{"compound": "uncovered, distorted (100) face of TaN in its cubic phase", "system": "surface Ta atom (bonded to 4 N, and to N of the adsorbate; 0.5 Å below the adsorbate-free surface's top heavy atom) beside intact adsorbed HfCp(NMe2)3, adsorbed at a surface density of 0.65 × 10¹⁴ per cm²", "method": "r2SCAN+rVV10", "remark": "the thin slab distorts; the surface is metastable, as it has a lower form; a bond of the surface opens", "shortest Ta-N bond distance [Å]": 2.21, "largest bonded Ta–N distance [Å]": 2.29, "surface–adsorbate Ta–N bond length [Å]": 2.26}
{"compound": "cyclo[CCHCHCHCHCH] adsorbed on Si-terminated tetragonal MoSi2(112) precovered with 16.9 Si per nm²", "system": "1.24 nm² surface supercell", "method": "r2SCAN+rVV10//rev-vdW-DF2", "remark": "the same calculation in rev-vdW-DF2 missed its lab check on clean surfaces; the surface itself rearranges; the layer rearranges into a lower form than its reference; the layer has a lower arrangement that the search missed", "formation energy relative to CH4(g) and H2(g) [eV]": 6.30, "adsorption energy relative to that on the clean surface (positive = destabilized) [eV]": -0.23}
{"compound": "amorphous multicomponent oxide with In, Ga and Zn cations in a mole ratio of 1:2:1", "system": "O atom (bonded to 1 Ga and 2 Zn; 3.52 Å from the defect) at an O vacancy (charge +2; the missing O was bonded to 1 Ga and 3 Zn; nearest metals Zn at 2.2 Å, Zn at 2.4 Å, Ga at 2.7 Å, Zn at 2.9 Å and In at 3.5 Å)", "method": "r²SCAN", "remark": "such values missed their lab check; a learned potential made the glass", "¹⁷O NMR quadrupolar coupling parameter C_Q [MHz]": 4.63, "EFG asymmetry parameter η": 0.16}
{"compound": "AlN", "space_group": "P6_3mc", "system": "N PKA, wurtzite phase, primary knock-on atom with 4 Al nearest neighbors, 192-atom simulation cell, T = 0 K, initial velocity along [0.11 0.08 -0.19 -1], 10° from the vector to a nearest neighbor, aimed 0.3 Å wide of the Al atom 1.9 Å ahead", "method": "r2SCAN molecular dynamics", "remark": "not checked against measurements; from the kinematics of one head-on collision with a free atom", "minimum hydrogen ion kinetic energy to reach the recoil threshold for any stable defect [eV]": 196, "minimum helium ion kinetic energy to reach the recoil threshold for any stable defect [eV]": 71.0, "minimum boron ion kinetic energy to reach the recoil threshold for any stable defect [eV]": 49.9, "minimum fluorine ion kinetic energy to reach the recoil threshold for any stable defect [eV]": 50.2, "minimum argon ion kinetic energy to reach the recoil threshold for any stable defect [eV]": 63.9, "minimum arsenic ion kinetic energy to reach the recoil threshold for any stable defect [eV]": 92.5}
{"compound": "NiSi", "space_group": "Pnma", "system": "interstitial Cl diffusion, Cl on the Si site with that atom kicked out in the ground state, along the fastest diffusion direction, [010], at 1 bar Cl2, assuming a dilute solution and no compound formation", "method": "PBEsol + harmonic transition-state theory on rescaled r2SCAN geometries and vibrations", "remark": "not checked against measurements; the small cell strains the interstitial, raising its energy; the small cell strains the saddle, raising its energy; one saddle of the network is mostly a move of host atoms, with an assumed prefactor; an unconverged hop may be higher; a lower path may have been missed; reaching this path from the most stable site may cost more", "log10 P (permeability in atoms/m/s, T = 100 °C)": -62.9, "log10 P (permeability in atoms/m/s, T = 400 °C)": -27.1, "log10 P (permeability in atoms/m/s, T = 800 °C)": -10.4}
{"compound": "6.25 cat.% La + 3.12 cat.% Ce co-doped tetragonal ZrO2 (P42/nmc) with compensating O vacancies on 1.56% of O sites", "system": "no applied stress, one SQS realization with cell contents Zr29La2CeO63", "method": "r2SCAN+rVV10", "remark": "not checked against measurements", "min(apc, bpc, cpc) [Å]": 5.133, "middle pseudocubic lattice parameter [Å]": 5.146, "long-axis lattice parameter of the pseudocubic cell [Å]": 5.210}
{"compound": "isolated neutral Cs–Hf atom pair", "system": "zero of energy at infinitely separated atoms, lowest electronic state obtained", "method": "scalar-relativistic ωB97M-V", "remark": "not checked against measurements", "interaction energy at a separation of 0.9 Å [eV]": 482.1, "interaction energy at a separation of 1 Å [eV]": 312.2, "interaction energy at a separation of 1.1 Å [eV]": 206.5}
{"compound": "reaction Ru(dmbd)(CO)3* → Ru(CH3C(CH)C(CH2)CH3)(CO)3* + H* on Ru(0001) precovered with 10.1 H per nm²", "system": "1.59 nm² cell, dmbd: 2,3-dimethylbutadiene", "method": "harmonic transition-state theory on rev-vdW-DF2", "remark": "this method missed its lab check on clean surfaces' barriers; the search may have missed a lower arrangement of the layer; may be too fast, as any rise to the separated fragments isn't counted", "base-10 logarithm of the forward reaction rate constant in s⁻¹ at 200 °C": 7.8, "base-10 logarithm of the forward reaction rate constant in s⁻¹ at 300 °C": 8.8, "base-10 logarithm of the forward reaction rate constant in s⁻¹ at 400 °C": 9.5, "decadic logarithm of the reactive sticking coefficient at 300 °C in the absence of blocking by the layer": 0.0}
{"compound": "elementary step NH3* + F* → NH2* + HF* on W(110)", "method": "harmonic transition-state theory on optB88-vdW//rev-vdW-DF2", "remark": "the same calculation in rev-vdW-DF2 missed its lab check on barriers; a lower minimum lies just before the saddle", "log10 of the forward reaction rate per site in s⁻¹ at unit coverages and 200 °C": 1.3, "log10 of the forward reaction rate per site in s⁻¹ at unit coverages and 300 °C": 3.2, "log10 of the forward reaction rate per site in s⁻¹ at unit coverages and 400 °C": 4.4}
{"compound": "fluorinated monoclinic HfO2(-111), with 18.3 F per nm²", "system": "one impact of a neutral 15 eV Ar atom, incident along the normal, aimed at a point 0.1 Å from the middle of the widest gap between the top atoms, on a line that passes 1.73 Å from F 1.0 Å above the top and 1.85 Å from F 0.3 Å above the top, slab at 0 K, at the moment of the greatest force on the projectile", "method": "r2SCAN molecular dynamics", "remark": "the total energy wasn't well conserved; one trajectory, not a mean", "projectile kinetic energy [eV]": 1.96}
{"compound": "Cl* + Si2H6* → HCl* + SiH3SiH2* on Si-terminated TaSi2(10-12)", "method": "r2SCAN+rVV10//rev-vdW-DF2", "remark": "not checked against measurements; an adsorbate has partly split", "reaction energy with each species adsorbed separately [eV]": 1.12}
{"compound": "4H-CSi", "space_group": "P6_3mc", "system": "point defect Co_i, 4H polytype, charge +1, spin 1, about C3v symmetry, nucleus: Si with 4 C at 1.86 to 1.93 Å and 1 Co at 2.52 Å, 2.52 Å from the atom with the most spin, mean of 3 alike", "method": "PBEsol on HSE06 geometries", "∫(ρ↑ − ρ↓) dV over the atom's Voronoi cell [electrons]": 0.004}